Ga2 Ge1 O5 (space group Pnnm, #58); HSE06; computed smallest direct gap 4.409 eV
F6 Hf1 In1 Na1 (space group P312, #149); LC-ωPBE (remark: doubtful: the run may have ended in a false, metastable or unconverged electronic or spin state); computed smallest direct gap 11.23 eV
Ga1 La1 O3 (space group Pm$\bar{3}$m, #221); TPSSh; computed smallest direct gap 4.475 eV; median energy of the optical transitions 8.921 eV; vs measured: Ga1 La1 O3 (orthorhombic perovskite, Pnma): band gap 4.4 eV
C1 Cu1 N1 O1 (space group P2$_1$/m, #11), -1.5% isotropic strain within the (001) plane; evGW@r2SCAN; computed smallest direct gap 5.318 eV
C$_{10}$H$_{16}$N$_2$O$_8$Pd (space group P1, #1), at 1.5 GPa; HSE06; computed smallest direct gap 4.384 eV
ordered WS$_{1.5}$Se$_{0.5}$ (space group R3m, #160), -2.4% isotropic strain within the (0001) plane; GFN1-xTB (tight binding); computed smallest direct gap 2.372 eV
Bi1 F1 S1 (space group P3m1, #156); LDA; computed smallest direct gap 1.550 eV
Cs1 Li1 Na1 Sb1 (space group P2$_1$/m, #11); DD-r2SCANH; computed smallest direct gap 2.112 eV